Relaxed structures from a DFT study of interstitial O near the interface of amorphous SiO2 on amorphous InGaZnO4

They can include metastable forms and reference structures, such as a clean host or a free molecule. Learned potentials proposed many of the starting structures, and made any amorphous part.

A periodic cell (Ga20In20O151Si35Zn20, charge +2), relaxed in HSE06:
246
Lattice="11 0 0 0 11 0 0 0 26.3236" pbc="T T T"
O 6.876 4.483 0.128
Si 9.272 10.02 0.07
O 7.581 9.914 0.187
O 4.542 10.3 0.328
O 9.731 0.49 0.36
O 6.656 1.836 0.354
Zn 8.795 2.074 0.469
Zn 0.48 5.78 0.483
O 4.598 3.74 0.558
O 1.567 7.445 0.559
Ga 6.209 0.102 0.674
O 2.066 2.458 0.707
O 1.895 10.368 0.83
In 5.408 5.767 0.942
O 9.604 5.982 1.086
O 6.776 7.345 1.109
O 9.982 9.021 1.167
Zn 3.01 3.837 1.904
Ga 0.882 8.79 1.854
In 8.716 7.542 1.997
O 9.085 3.16 2.057
O 1.084 4.731 2.13
In 1.821 1.011 2.187
Zn 4.521 9.483 2.506
O 6.055 10.867 2.472
O 4.33 5.423 2.684
Ga 10.683 3.634 2.761
O 2.611 8.494 2.831
O 6.02 2.91 3.178
O 10.891 7.576 3.152
O 0.655 10.292 3.206
Zn 7.867 2.49 3.337
O 3.448 10.964 3.293
O 0.464 2.087 3.379
O 3.147 2.529 3.383
Zn 3.668 7.037 3.63
Zn 0.804 5.959 3.711
O 8.175 8.585 3.74
Ga 5.57 4.562 3.815
Zn 7.382 10.338 3.806
In 4.996 1.259 3.925
O 7.012 5.718 3.936
O 5.083 8.33 4.107
Ga 2.215 9.868 4.131
O 8.565 0.877 4.222
O 10.296 4.632 4.353
In 10.641 0.642 4.664
Zn 6.763 7.483 4.805
O 2.406 6.157 4.855
In 9.962 8.295 4.891
Ga 2.528 2.237 5.109
O 6.145 10.98 5.215
O 1.743 0.576 5.413
In 8.407 5.038 5.353
O 4.768 4.677 5.472
O 7.288 3.28 5.569
O 2.591 9.037 5.707
O 4.232 1.954 5.845
Zn 4.986 9.416 5.809
Zn 10.887 3.735 6.039
O 8.643 7.019 5.972
O 10.551 9.953 5.952
O 1.822 3.631 6.096
O 0.206 7.163 6.195
Ga 1.98 7.415 6.228
In 7.873 1.331 6.251
O 10.148 1.941 6.266
Ga 3.138 4.942 6.318
Ga 5.656 3.581 6.706
O 6.119 7.959 6.776
O 9.518 4.761 7.222
In 2.002 10.512 7.23
O 2.945 6.432 7.415
O 4.236 10.22 7.449
O 8.036 10.562 7.386
O 6.115 1.903 7.525
Ga 10.013 6.592 7.488
Ga 4.479 1.048 7.567
O 6.545 4.949 7.73
Ga 7.333 8.921 7.737
Zn 9.911 10.203 7.755
O 3.95 3.954 7.889
O 2.709 1.312 8.141
Zn 10.369 2.178 8.232
O 8.462 2.276 8.283
Zn 5.543 6.66 8.279
O 8.914 7.955 8.352
O 1.71 8.97 8.521
Ga 7.953 4.044 8.57
O 0.111 0.432 8.713
Ga 2.498 3.037 8.675
O 0.701 3.43 8.946
O 0.284 6.32 8.868
O 9.583 8.897 9.237
Ga 6.89 1.396 9.257
In 2.23 7.048 9.393
O 6.635 9.046 9.425
O 5.096 0.72 9.537
O 4.312 7.628 9.499
In 4.631 9.65 9.565
Zn 5.024 4.153 9.849
Ga 10.775 4.83 9.783
O 6.744 3.183 9.932
O 8.912 4.976 9.851
O 0.046 0.085 10.11
O 3.415 3.094 10.335
Zn 1.373 9.706 10.292
O 6.025 5.828 10.442
O 7.863 0.553 10.585
O 3.186 5.72 10.746
In 8.135 9.415 10.8
O 3.167 10.288 11.02
Ga 7.749 5.72 11.147
In 3.723 1.269 11.265
O 9.797 2.696 11.319
O 1.577 8.095 11.308
Ga 4.647 6.716 11.356
O 0.492 5.048 11.465
O 8.492 7.305 11.546
Ga 10.933 1.309 11.633
Zn 2.314 4.168 11.602
In 7.742 2.409 11.748
O 1.61 1.945 11.999
O 5.696 1.931 12.165
O 4.865 8.383 12.213
O 7.645 4.44 12.502
In 0.531 6.854 12.604
O 10.194 10.921 12.607
Zn 10.299 4.018 12.675
O 7.636 9.5 12.786
In 2.912 9.012 12.929
O 4.687 5.652 13.13
O 3.704 1.072 13.434
Zn 8.57 7.817 13.419
O 10.432 8.408 13.466
O 2.522 4.226 13.561
O 2.38 6.908 13.599
Si 5.288 1.41 13.677
O 10.132 5.692 13.711
Ga 5.887 9.131 13.659
Zn 8.101 0.055 13.779
Si 10.842 9.95 13.759
O 1.417 10.149 13.808
O 8.382 1.933 13.874
O 6.087 0.027 13.966
In 6.2 4.386 14.021
Si 3.28 5.61 14.005
In 2.002 2.187 14.112
O 10.882 2.704 14.053
O 6.935 7.824 14.547
O 5.534 2.615 14.681
O 4.218 9.166 14.668
Si 9.503 2.545 14.901
O 9.902 10.318 15.087
Si 9.795 5.458 15.293
O 9.025 4.027 15.359
O 3.609 5.638 15.572
O 6.502 5.434 15.662
O 8.83 6.66 15.783
Si 7.193 6.837 15.833
O 2.117 2.037 16.081
O 0.169 5.432 16.112
O 9.712 1.63 16.199
Si 4.129 9.674 16.23
Si 9.504 0.058 16.503
O 2.814 10.54 16.544
O 5.439 10.562 16.491
O 7.941 10.764 16.707
O 4.548 3.72 17.061
Si 3.734 5.094 17.093
Si 2.575 1.015 17.213
O 6.706 7.53 17.189
O 4.217 8.431 17.241
Si 6.558 0.177 17.451
O 6.426 1.786 17.52
Si 0.676 5.345 17.645
O 2.227 4.904 17.666
O 10.332 10.612 17.79
O 3.916 1.426 18.026
Si 5.074 2.542 18.01
Si 5.302 7.508 18.005
O 4.582 6.074 18.06
O 0.527 6.831 18.278
O 1.478 0.934 18.385
O 10.714 4.317 18.438
Si 0.035 0.552 18.927
O 6.446 10.562 18.941
O 10.107 1.856 19.158
O 5.392 3.136 19.476
O 5.736 8.068 19.463
Si 10.387 3.349 19.692
Si 1.062 7.219 19.746
O 2.498 7.967 19.652
Si 5.775 9.594 20.041
O 0.16 10.79 20.321
O 4.209 9.889 20.353
O 3.107 3.963 20.479
O 0.056 8.198 20.544
O 9.11 3.868 20.555
O 1.223 5.849 20.566
O 0.66 3.307 20.686
Si 4.687 3.844 20.722
O 5.24 5.353 20.937
Si 3.213 8.738 20.89
Si 1.716 4.43 21.12
Si 0.485 9.572 21.302
O 6.548 9.752 21.436
O 2.045 9.475 21.721
O 3.944 7.609 21.804
O 4.929 2.976 22.056
Si 8.782 3.884 22.136
Si 4.932 6.382 22.137
O 7.52 2.949 22.484
O 6.348 6.992 22.576
O 1.85 4.632 22.718
O 8.463 5.389 22.659
O 10.693 9.794 22.671
O 8.792 8.013 22.806
O 10.108 3.429 22.944
Si 6.636 10.362 22.936
O 5.989 0.834 23.035
Si 6.088 2.431 23.023
Si 7.827 6.778 23.134
O 8.224 10.562 23.217
O 4.293 5.502 23.364
Si 9.337 9.42 23.407
Si 2.861 4.97 23.916
O 5.954 9.428 24.051
O 5.795 2.995 24.517
Si 10.496 3.43 24.508
O 0.644 2.329 24.793
O 2.917 3.592 24.786
O 2.343 6.236 24.818
O 7.659 6.732 24.77
O 9.628 9.297 24.99
O 10.823 4.908 25.141
O 2.798 9.017 25.129
O 2.861 0.827 25.159
O 9.06 3.164 25.257
Si 2.145 2.295 25.411
In 6.343 8.265 25.612
Si 2.766 7.503 25.746
In 8.696 5.203 25.779
Si 3.02 10.406 25.961
Si 5.915 3.196 26.104
O 4.332 7.241 26.216

A periodic cell (Ga20In20O151Si35Zn20, charge +1, net moment 1 μB), relaxed in HSE06:
246
Lattice="11 0 0 0 11 0 0 0 26.3236" pbc="T T T"
O 6.876 4.571 0.029
Si 9.303 10.094 0.075
O 4.715 10.332 0.061
O 7.613 9.985 0.161
O 9.749 0.567 0.372
O 6.701 1.919 0.396
Zn 8.843 2.168 0.539
O 4.631 3.796 0.544
Zn 0.453 5.83 0.525
O 1.55 7.517 0.502
Ga 6.26 0.178 0.682
O 2.151 2.517 0.685
O 2.08 10.451 0.796
In 5.391 5.825 0.918
O 9.555 6.075 0.98
O 6.657 7.473 1.113
O 9.99 9.078 1.166
Zn 3.008 3.891 1.928
In 8.632 7.61 1.871
Ga 0.914 8.77 1.866
O 9.068 3.284 2.102
O 1.081 4.779 2.142
In 1.907 1.039 2.163
O 6.056 10.821 2.453
Zn 4.615 9.42 2.643
O 4.314 5.444 2.674
Ga 10.705 3.66 2.791
O 2.719 8.491 2.797
O 10.982 7.546 3.094
O 0.728 10.279 3.125
O 0.438 2.052 3.243
O 5.985 2.888 3.166
O 3.518 10.962 3.313
O 3.128 2.549 3.388
Zn 7.856 2.576 3.379
O 8.162 8.574 3.633
Zn 3.662 7.031 3.73
Ga 5.552 4.553 3.788
Zn 0.846 5.959 3.822
Zn 7.461 10.35 3.771
O 7.015 5.661 3.891
In 5.05 1.228 3.973
Ga 2.254 9.861 4.095
O 8.556 0.928 4.15
O 5.13 8.271 4.218
O 10.381 4.6 4.42
In 10.637 0.665 4.576
Zn 6.842 7.438 4.806
In 9.963 8.238 4.772
O 2.415 6.2 4.952
Ga 2.552 2.235 5.122
O 6.247 10.938 5.227
O 1.706 0.6 5.346
In 8.45 4.991 5.312
O 7.341 3.243 5.534
O 4.775 4.626 5.462
O 2.523 9.065 5.683
O 10.169 9.998 5.733
O 4.24 1.886 5.845
O 8.614 6.98 5.809
Zn 5.11 9.386 5.878
In 7.971 1.283 6.246
O 10.152 1.93 6.224
O 1.861 3.607 6.166
Zn 10.894 3.73 6.213
O 0.19 7.175 6.16
Ga 3.144 4.98 6.286
Ga 1.935 7.541 6.503
Ga 5.701 3.568 6.701
O 6.203 7.976 6.893
In 2.005 10.569 7.182
O 9.492 4.819 7.253
O 4.239 10.195 7.428
O 6.189 1.896 7.474
O 2.994 6.381 7.465
Ga 9.958 6.692 7.473
Ga 4.558 1.023 7.591
O 6.591 4.908 7.734
Zn 9.94 9.942 7.665
O 7.934 10.707 7.736
O 4.016 3.922 7.906
Ga 7.457 8.887 7.875
O 2.794 1.302 8.168
Zn 10.514 1.766 8.238
O 9.153 8.219 8.185
O 1.767 8.714 8.247
O 8.615 2.219 8.34
Zn 5.557 6.613 8.274
O 0.325 0.015 8.404
Ga 2.492 3.041 8.593
Ga 8.002 3.967 8.57
O 0.279 6.278 8.822
O 0.664 3.335 8.851
Ga 7.082 1.196 9.136
In 2.221 6.964 9.431
O 5.193 0.636 9.486
O 4.32 7.565 9.524
O 6.676 8.892 9.547
In 4.674 9.581 9.498
Ga 10.752 4.765 9.668
Zn 5.055 4.019 9.782
O 6.765 3.061 9.86
O 8.895 4.923 9.895
Zn 1.354 9.748 9.925
O 3.34 3.074 10.32
O 5.982 5.728 10.461
O 7.775 0.477 10.715
O 10.09 9.62 10.701
O 3.114 5.698 10.82
O 3.092 10.255 10.814
O 10.841 10.656 10.924
In 7.954 9.395 11.047
In 3.653 1.213 11.123
Ga 7.705 5.686 11.154
O 1.507 8.128 11.197
Ga 4.616 6.664 11.347
O 9.661 2.546 11.449
O 0.402 5.002 11.399
Zn 2.213 4.119 11.579
O 8.415 7.278 11.627
In 7.6 2.367 11.717
O 1.467 1.853 12.032
O 5.557 1.974 12.133
O 4.797 8.37 12.184
Ga 10.726 1.308 12.259
O 7.587 4.406 12.52
In 0.457 6.865 12.496
Zn 10.108 4.042 12.582
In 2.815 9.009 12.787
O 4.631 5.632 13.143
O 7.57 9.427 13.052
O 3.577 0.944 13.297
O 9.942 10.996 13.341
O 2.451 4.209 13.546
O 2.3 6.888 13.537
Zn 8.509 7.719 13.545
Si 5.12 1.374 13.602
O 10.374 8.338 13.55
O 10.133 5.628 13.689
Ga 5.775 9.042 13.693
O 1.356 10.073 13.772
O 5.932 0.013 13.894
Zn 7.908 0.105 13.974
O 8.185 2.019 14.017
O 10.778 2.596 13.95
In 6.086 4.29 13.989
Si 3.201 5.604 13.976
In 2.014 2.178 14.073
Si 10.816 9.81 14.083
O 6.708 7.591 14.506
O 5.231 2.58 14.633
O 4.106 9.123 14.639
Si 9.458 2.481 14.927
Si 9.804 5.44 15.272
O 9.168 3.971 15.492
O 3.532 5.626 15.555
O 10.272 9.915 15.628
O 6.511 5.206 15.697
O 8.741 6.611 15.655
Si 7.091 6.668 15.791
O 2.081 2.007 16.037
O 9.793 1.468 16.131
O 0.156 5.588 16.112
Si 4.053 9.636 16.191
O 5.377 10.527 16.415
O 7.898 10.775 16.466
O 2.749 10.499 16.551
Si 9.521 10.947 16.618
O 4.439 3.688 17.066
Si 3.658 5.081 17.076
Si 2.477 0.982 17.188
O 6.664 7.397 17.152
O 4.202 8.404 17.209
Si 6.532 0.151 17.316
O 6.323 1.748 17.443
Si 0.642 5.473 17.645
O 2.155 4.921 17.671
O 3.799 1.399 18.041
Si 4.98 2.498 17.988
O 4.517 6.05 18.048
Si 5.27 7.468 17.976
O 9.966 10.721 18.134
O 1.29 0.898 18.271
O 0.589 6.973 18.256
O 10.625 4.515 18.462
O 6.54 10.501 18.792
Si 10.913 0.682 19.044
O 10.073 2.048 19.238
O 5.355 3.088 19.448
O 5.75 8.059 19.409
O 2.591 8.095 19.605
Si 10.347 3.55 19.733
Si 1.149 7.368 19.709
Si 5.878 9.595 19.953
O 4.339 9.959 20.323
O 0.206 0.011 20.467
O 3.116 4.001 20.454
O 1.321 6.005 20.541
O 0.156 8.381 20.48
O 9.106 4.087 20.639
O 0.652 3.492 20.671
Si 4.695 3.85 20.693
O 5.253 5.361 20.883
Si 3.316 8.831 20.859
Si 1.758 4.562 21.091
Si 0.584 9.707 21.323
O 6.712 9.788 21.305
O 2.16 9.599 21.682
O 4.019 7.666 21.751
O 4.949 3.004 22.04
Si 4.989 6.416 22.077
Si 8.808 3.971 22.225
O 6.44 6.987 22.445
O 7.532 3.034 22.494
O 1.892 4.738 22.684
O 10.82 9.785 22.72
O 8.868 8.048 22.824
Si 6.753 10.386 22.82
O 6.077 0.849 22.918
O 8.518 5.423 22.921
Si 6.112 2.447 23.001
O 10.142 3.443 22.964
O 8.335 10.614 23.123
Si 7.841 6.874 23.191
O 4.345 5.572 23.326
Si 9.422 9.464 23.407
Si 2.901 5.064 23.886
O 6.078 9.396 23.876
O 5.799 2.941 24.514
Si 10.543 3.468 24.533
O 2.355 6.339 24.742
O 0.706 2.381 24.795
O 2.954 3.69 24.755
O 7.588 6.894 24.804
O 9.679 9.389 24.991
O 2.945 0.92 25.091
O 10.867 4.955 25.138
O 2.822 9.095 25.062
O 9.107 3.205 25.279
Si 2.217 2.373 25.392
In 6.208 8.435 25.621
In 8.695 5.278 25.653
Si 2.752 7.589 25.697
Si 3.127 10.488 25.876
Si 5.944 3.246 26.089
O 4.305 7.3 26.178

A periodic cell (Ga20In20O151Si35Zn20, charge +1, net moment 1 μB), relaxed in HSE06:
246
Lattice="11 0 0 0 11 0 0 0 26.3236" pbc="T T T"
O 6.882 4.578 0.002
O 4.754 10.342 0.033
Si 9.322 10.105 0.07
O 7.632 9.994 0.17
O 9.771 0.579 0.36
O 6.727 1.926 0.42
Zn 8.855 2.174 0.548
O 1.581 7.524 0.509
O 4.655 3.79 0.571
Zn 0.454 5.852 0.553
Ga 6.282 0.183 0.702
O 2.176 2.52 0.717
O 2.125 10.457 0.807
In 5.409 5.835 0.907
O 9.55 6.086 0.989
O 6.669 7.488 1.106
O 10.018 9.092 1.157
In 8.641 7.647 1.858
Ga 0.962 8.783 1.88
Zn 3.021 3.905 1.951
O 9.088 3.251 2.139
In 1.923 1.037 2.186
O 1.087 4.777 2.158
O 6.062 10.833 2.472
O 4.328 5.461 2.666
Zn 4.627 9.439 2.696
Ga 10.728 3.646 2.81
O 2.745 8.515 2.834
O 0.014 7.543 3.072
O 0.768 10.303 3.122
O 6.028 2.89 3.2
O 0.478 2.057 3.303
O 3.524 10.991 3.336
Zn 7.885 2.507 3.403
O 3.166 2.588 3.443
O 8.194 8.602 3.64
Zn 3.697 7.049 3.742
Ga 5.554 4.559 3.779
Zn 0.854 5.96 3.845
Zn 7.431 10.349 3.826
O 7.015 5.669 3.885
In 5.043 1.261 3.998
Ga 2.263 9.893 4.147
O 8.581 0.886 4.219
O 5.165 8.285 4.251
O 10.392 4.574 4.439
In 10.665 0.664 4.632
Zn 6.867 7.459 4.825
In 9.995 8.219 4.754
O 2.439 6.206 4.945
Ga 2.583 2.262 5.17
In 8.448 4.984 5.259
O 6.197 10.974 5.255
O 1.766 0.622 5.399
O 4.773 4.64 5.45
O 7.332 3.222 5.613
O 2.658 9.085 5.712
O 10.555 9.898 5.71
O 8.633 6.978 5.78
O 4.285 1.956 5.919
Zn 5.087 9.407 5.948
O 0.239 7.074 6.1
O 1.875 3.626 6.239
Zn 10.895 3.691 6.229
In 7.928 1.27 6.326
O 10.134 1.907 6.288
Ga 3.158 5.025 6.279
Ga 1.949 7.581 6.501
Ga 5.66 3.555 6.7
O 6.219 8.008 6.921
O 9.475 4.821 7.203
In 2.009 10.551 7.248
O 3.157 6.479 7.428
Ga 10.021 6.677 7.454
O 8.138 10.549 7.464
O 6.134 1.92 7.631
Zn 10.017 9.894 7.578
O 4.266 10.221 7.558
Ga 4.511 1.045 7.676
O 6.545 4.928 7.696
O 3.974 3.971 7.922
Ga 7.515 8.86 7.916
Zn 5.346 6.665 8.105
O 2.749 1.331 8.204
O 9.227 8.174 8.185
O 1.613 8.672 8.178
Zn 10.408 1.716 8.306
O 0.323 0.019 8.434
O 8.505 2.259 8.397
Ga 8.067 4.075 8.389
Ga 2.412 3.087 8.522
O 0.585 3.3 8.826
O 0.364 6.197 8.756
Ga 6.862 1.593 9.383
In 2.232 7.072 9.414
O 4.343 7.678 9.516
O 6.85 9.133 9.625
O 5.052 0.78 9.673
Ga 10.776 4.751 9.677
In 4.78 9.665 9.671
Zn 4.904 4.156 9.779
O 8.925 4.906 9.829
O 6.744 3.371 10.044
Zn 0.923 9.728 10.009
O 3.216 3.106 10.298
O 5.949 5.809 10.448
O 3.181 5.748 10.712
O 2.899 10.181 10.746
O 7.615 0.704 10.791
O 10.309 10.432 10.845
O 8.955 7.545 10.897
In 8.335 9.783 10.945
In 3.26 1.182 11.024
Ga 7.515 5.109 11.027
O 1.371 8.084 11.181
Ga 4.633 6.735 11.328
O 0.45 4.984 11.385
O 9.7 2.469 11.513
Zn 2.303 4.258 11.56
O 8.335 6.839 11.801
Ga 10.633 0.922 11.888
O 1.329 1.639 11.988
In 7.702 2.344 12.051
O 4.749 8.448 12.1
O 5.634 2.337 12.369
In 0.433 6.821 12.548
Zn 10.417 3.857 12.637
O 7.57 4.367 12.68
In 2.746 9.037 12.715
O 7.604 9.397 12.88
O 3.568 0.97 13.135
O 4.577 5.623 13.112
O 9.909 0.008 13.414
O 2.421 4.171 13.505
O 2.286 6.88 13.511
Si 5.073 1.406 13.595
O 10.331 8.329 13.55
Ga 5.756 9.109 13.566
O 5.949 0.038 13.708
O 10.184 5.529 13.676
Zn 8.468 7.819 13.687
O 1.323 10.059 13.781
In 1.906 2.063 14.018
In 5.894 4.121 13.966
Si 3.16 5.579 13.961
Zn 7.91 0.02 14.058
O 10.839 2.66 14.131
Si 10.784 9.804 14.101
O 8.208 1.954 14.159
O 6.628 7.715 14.515
O 4.082 9.185 14.539
O 5.071 2.433 14.814
Si 9.497 2.475 15.024
Si 9.753 5.403 15.238
O 3.462 5.584 15.54
O 8.642 6.586 15.479
O 9.113 3.96 15.564
O 6.375 5.215 15.561
Si 6.987 6.648 15.703
O 10.265 9.88 15.66
O 2.109 1.957 15.982
O 0.05 5.648 16.142
Si 4.067 9.643 16.108
O 9.829 1.454 16.226
O 5.387 10.556 16.302
O 7.898 10.771 16.423
O 2.756 10.464 16.532
Si 9.525 10.926 16.651
O 4.403 3.699 17.111
Si 3.593 5.07 17.074
O 6.662 7.289 17.136
O 4.261 8.404 17.107
Si 2.476 0.95 17.154
Si 6.513 0.156 17.261
O 6.313 1.747 17.432
O 2.085 4.905 17.65
Si 0.577 5.479 17.654
Si 5.26 7.446 17.934
O 3.788 1.371 18.024
Si 4.96 2.481 17.983
O 4.431 6.074 18.031
O 1.268 0.864 18.219
O 9.935 10.684 18.175
O 0.559 6.97 18.285
O 10.579 4.511 18.481
O 6.512 10.473 18.72
Si 10.917 0.659 19.043
O 10.084 2.027 19.255
O 5.737 8.05 19.363
O 5.346 3.04 19.455
O 2.589 8.098 19.591
Si 10.336 3.534 19.748
Si 1.153 7.36 19.723
Si 5.874 9.584 19.908
O 4.342 9.952 20.3
O 3.115 3.968 20.459
O 0.168 8.368 20.509
O 0.251 10.999 20.463
O 1.354 6 20.553
O 0.647 3.494 20.678
Si 4.696 3.822 20.693
O 9.098 4.057 20.667
Si 3.328 8.821 20.845
O 5.252 5.338 20.864
Si 1.767 4.549 21.098
Si 0.609 9.699 21.334
O 6.72 9.788 21.253
O 4.043 7.654 21.724
O 2.184 9.581 21.692
O 4.961 2.999 22.053
Si 5.005 6.4 22.057
Si 8.818 3.959 22.256
O 6.464 6.96 22.411
O 7.542 3.027 22.54
O 1.907 4.717 22.692
O 10.841 9.79 22.727
O 8.886 8.041 22.816
Si 6.767 10.373 22.778
O 6.085 0.832 22.896
O 8.537 5.417 22.949
Si 6.116 2.429 23.014
O 10.16 3.441 22.989
O 8.349 10.607 23.075
Si 7.851 6.873 23.186
O 4.359 5.57 23.316
Si 9.432 9.463 23.394
O 6.11 9.37 23.834
Si 2.914 5.072 23.888
O 5.789 2.896 24.533
Si 10.565 3.485 24.557
O 2.369 6.363 24.721
O 0.728 2.4 24.829
O 2.969 3.717 24.789
O 7.588 6.909 24.797
O 9.673 9.399 24.98
O 2.968 0.941 25.107
O 2.843 9.11 25.061
O 10.885 4.976 25.153
O 9.129 3.224 25.304
Si 2.24 2.39 25.42
In 8.706 5.3 25.647
In 6.213 8.459 25.612
Si 2.77 7.601 25.689
Si 3.157 10.5 25.877
Si 5.957 3.24 26.099
O 4.324 7.304 26.163

A periodic cell (Ga20In20O151Si35Zn20), relaxed in HSE06:
246
Lattice="11 0 0 0 11 0 0 0 26.3236" pbc="T T T"
O 4.732 10.313 0.04
Si 9.295 10.069 0.095
O 7.605 9.964 0.168
O 9.739 0.54 0.411
O 6.701 1.892 0.398
O 4.636 3.76 0.549
O 1.535 7.486 0.527
Zn 8.823 2.141 0.576
Zn 0.429 5.796 0.58
Ga 6.258 0.154 0.712
O 2.154 2.502 0.716
O 2.096 10.453 0.803
In 5.391 5.796 0.92
O 9.525 6.034 1.01
O 6.665 7.439 1.118
O 9.971 9.038 1.177
In 8.625 7.581 1.92
Ga 0.889 8.715 1.923
Zn 2.989 3.867 1.966
In 1.876 1.006 2.187
O 9.029 3.196 2.179
O 1.031 4.727 2.189
O 6.044 10.786 2.474
O 4.297 5.395 2.663
Zn 4.593 9.388 2.701
O 2.652 8.462 2.841
Ga 10.666 3.601 2.85
O 10.907 7.49 3.111
O 0.709 10.257 3.13
O 5.979 2.84 3.181
O 0.419 2.001 3.312
O 3.481 10.928 3.308
O 3.115 2.523 3.427
Zn 7.835 2.453 3.461
Zn 3.617 6.983 3.72
O 8.141 8.537 3.702
Ga 5.528 4.506 3.793
O 6.994 5.614 3.926
Zn 0.771 5.908 3.884
Zn 7.352 10.28 3.907
In 5.004 1.197 3.98
O 5.104 8.185 4.195
Ga 2.215 9.856 4.154
O 8.526 0.812 4.271
O 10.325 4.522 4.48
In 10.627 0.594 4.644
In 9.924 8.186 4.823
O 2.377 6.155 4.932
Zn 6.791 7.385 4.868
Ga 2.561 2.211 5.168
O 6.037 10.845 5.244
O 1.758 0.558 5.375
In 8.376 4.923 5.361
O 4.74 4.61 5.453
O 7.264 3.148 5.581
O 2.667 9.013 5.7
O 10.661 9.819 5.762
O 4.281 1.933 5.888
O 8.595 6.926 5.876
Zn 4.909 9.282 5.916
O 0.17 7.039 6.135
O 1.849 3.573 6.21
O 10.118 1.828 6.307
Zn 10.871 3.62 6.266
Ga 3.117 4.991 6.27
In 7.946 1.285 6.386
Ga 1.877 7.557 6.536
Ga 5.601 3.502 6.721
O 6.124 7.906 6.88
O 8.197 10.358 7.139
O 9.439 4.699 7.244
In 1.984 10.507 7.249
O 2.948 6.37 7.454
Ga 9.995 6.505 7.463
Ga 4.495 0.969 7.613
O 6.13 1.804 7.62
Zn 10.045 9.999 7.604
O 4.227 10.157 7.572
O 6.581 4.882 7.656
Ga 7.34 8.907 7.795
O 3.982 3.907 7.897
O 2.745 1.299 8.098
O 1.608 8.646 8.181
Zn 10.388 1.727 8.38
O 8.478 2.185 8.423
Zn 5.675 6.59 8.371
O 8.82 7.752 8.354
O 0.358 0.07 8.473
Ga 2.408 3.028 8.49
Ga 7.946 3.988 8.586
O 0.584 3.291 8.759
O 0.308 6.182 8.79
O 9.572 8.734 9.111
In 2.276 6.977 9.408
Ga 6.714 1.486 9.454
O 4.35 7.635 9.485
O 6.77 9.326 9.479
O 4.96 0.745 9.705
Ga 10.781 4.689 9.691
In 4.685 9.633 9.716
Zn 4.818 4.1 9.826
O 6.609 3.313 9.921
O 8.94 4.838 9.908
Zn 0.892 9.65 10.01
O 3.131 3.014 10.266
O 6.312 6.161 10.41
O 3.498 5.56 10.567
O 7.686 0.751 10.814
In 8.415 9.723 10.761
O 2.846 10.145 10.782
O 10.378 10.451 10.919
In 3.192 1.136 11.078
O 1.405 7.992 11.096
Ga 7.946 5.82 11.191
O 0.556 4.984 11.335
Ga 4.79 6.741 11.302
O 9.817 2.536 11.459
Zn 2.381 4.28 11.539
O 9.03 7.192 11.685
In 7.783 2.665 11.81
Ga 10.659 0.95 11.923
O 4.758 8.489 12.049
O 1.347 1.663 12.057
O 5.756 2.472 12.344
In 0.143 6.908 12.358
O 7.605 4.629 12.556
Zn 10.604 3.853 12.657
In 2.713 8.916 12.744
O 7.584 9.481 12.66
O 3.661 1.129 13.137
O 4.597 5.725 13.067
O 2.219 6.869 13.396
O 9.97 0.065 13.467
O 2.499 4.186 13.471
Zn 8.525 7.933 13.458
Ga 5.793 9.209 13.491
Zn 7.968 0.186 13.629
Si 5.186 1.538 13.563
O 5.997 0.127 13.679
O 10.279 5.496 13.68
O 10.407 8.396 13.69
O 1.393 10.116 13.78
In 6.001 4.246 13.892
Si 3.156 5.641 13.902
O 8.265 2.089 13.983
In 1.968 2.107 14.054
O 10.895 2.68 14.175
Si 10.86 9.87 14.174
O 6.753 7.844 14.409
O 4.132 9.231 14.509
O 5.204 2.559 14.787
Si 9.489 2.53 14.979
Si 9.782 5.441 15.215
O 9.103 4.01 15.534
O 6.365 5.381 15.49
O 3.453 5.651 15.489
O 8.699 6.638 15.454
Si 7.062 6.781 15.621
O 10.383 9.998 15.733
O 2.142 2.042 16.02
Si 4.098 9.709 16.073
O 9.73 1.525 16.216
O 0.066 5.654 16.152
O 5.411 10.618 16.297
O 2.788 10.538 16.496
O 7.921 10.749 16.543
Si 9.524 10.989 16.674
Si 3.63 5.133 17.018
O 6.688 7.441 17.044
O 4.428 3.752 17.074
O 4.25 8.473 17.088
Si 2.512 1.005 17.163
Si 6.534 0.198 17.277
O 6.347 1.799 17.421
O 2.136 4.979 17.643
Si 0.61 5.508 17.648
Si 4.994 2.54 17.95
Si 5.295 7.521 17.865
O 3.828 1.425 18.025
O 4.499 6.129 17.958
O 1.321 0.909 18.247
O 9.977 10.748 18.195
O 0.563 6.996 18.293
O 10.637 4.534 18.503
O 6.45 10.564 18.765
Si 10.964 0.697 19.06
O 10.122 2.058 19.285
O 5.75 8.094 19.32
O 5.367 3.107 19.427
O 2.589 8.11 19.614
Si 1.146 7.384 19.731
Si 10.369 3.565 19.764
Si 5.86 9.61 19.914
O 4.334 9.953 20.351
O 0.302 0.031 20.482
O 3.128 4.019 20.456
O 0.161 8.398 20.512
O 1.338 6.03 20.578
O 0.665 3.516 20.715
Si 4.708 3.847 20.678
O 9.12 4.086 20.676
O 5.276 5.351 20.888
Si 3.325 8.816 20.877
Si 1.779 4.584 21.107
Si 0.612 9.718 21.347
O 6.715 9.768 21.267
O 4.043 7.644 21.749
O 2.178 9.562 21.736
O 4.962 2.991 22.023
Si 5.012 6.4 22.084
Si 8.817 3.954 22.257
O 6.468 6.968 22.441
O 7.538 3.017 22.518
O 1.921 4.739 22.701
O 10.823 9.811 22.732
O 8.899 8.029 22.839
Si 6.749 10.355 22.789
O 6.076 0.821 22.887
Si 6.111 2.419 22.991
O 10.143 3.419 23.004
O 8.529 5.402 22.973
O 8.329 10.591 23.103
Si 7.857 6.867 23.208
O 4.371 5.564 23.345
Si 9.428 9.46 23.412
Si 2.922 5.06 23.906
O 6.088 9.362 23.855
O 5.784 2.89 24.51
Si 10.55 3.453 24.572
O 0.718 2.371 24.828
O 2.96 3.688 24.78
O 2.37 6.333 24.757
O 7.591 6.899 24.817
O 9.678 9.396 24.997
O 2.961 0.919 25.105
O 2.815 9.08 25.085
O 10.871 4.945 25.165
O 9.122 3.187 25.329
Si 2.23 2.366 25.421
In 6.2 8.433 25.632
In 8.69 5.27 25.657
Si 2.744 7.577 25.727
Si 3.135 10.48 25.887
Si 5.94 3.213 26.082
O 4.298 7.292 26.213
O 6.866 4.548 26.321
